First-principles data

a-GaZnO (Ga:Zn = 1:2), Zn atom (bonded to 4 O; 3.92 Å from the defect) at an O vacancy (charge 0; the missing O was bonded to 1 Ga and 3 Zn; nearest metals Zn at 1.4 Å, Ga at 1.7 Å, Zn at 2.5 Å, Zn at 2.7 Å and Zn at 2.8 Å) by r2SCAN (remark: not checked against measurements; a learned potential made the glass; with the core hole its sign may differ) -> initial-state Zn 1s binding-energy shift (relative to its element's mean in the defect-free film) 0.20 eV, initial-state Zn 1s binding-energy shift (relative to the same atom without the defect) 0.11 eV
amorphous In-Zn oxide (In:Zn = 1:5), Zn atom (neighbours O at 1.90, 1.92 and 2.12 Å; H at 1.73 Å; nearest metal In at 2.77 Å; 1.73 Å from the defect) at an O vacancy holding one H (charge -1; as H on metal; the missing O was bonded to 1 In and 3 Zn; nearest metals Zn at 1.7 Å, Zn at 1.9 Å, In at 2.1 Å, Zn at 2.6 Å and Zn at 2.9 Å) by r2SCAN (remark: not checked against measurements; a learned potential made the glass; it may ionize in a larger cell; metals trap two of the electrons, and in HSE06 such forms are almost never as stable as charge +1; without the cell's charged background, about 0.2 eV higher per unit of positive charge; with the core hole its sign may differ) -> initial-state Zn 1s binding-energy shift (relative to its element's mean in the defect-free film) 0.45 eV, initial-state Zn 1s binding-energy shift (relative to the same atom without the defect) 0.14 eV